- tetragonal ordered MgS0.2Se0.8 (space group I-4, #82): AK13 hole effective mass (harmonic mean over directions) 0.960 m₀
- monoclinic CoCl3 (space group C2/m, #12), ultrathin sheet, 3L: DFT (LDA) (remark: doubtful) hole effective mass (harmonic mean over directions) 2.431 m₀